## tetragonal Co2 In1 Nb2 (100) surface (space group P4/mbm, no. 127), 10.5 Å film
DFT (r2SCAN) results
mean nearest-neighbour distance: 2.503 Å
vertical distance between the film's topmost and bottommost nuclei: 8.878 Å
minimum interatomic distance: 2.395 Å

## monoclinic ordered PtSe1.5Te0.5 (space group Pm, no. 6), 2D slab, 1 layer
HSE06+D3(BJ) results
theoretical minimum direct band gap: 1.579 eV

## NiAuIn4 (space group P4/mmm), (101) surface, 11.0 Å film
DFT (r2SCAN) results
workfunction: 4.1 eV

## CaNiSi3 (space group I4mm), (100) surface, 6.1 Å film
DFT (PBEsol) results
γ_surf: 1.2 J m⁻²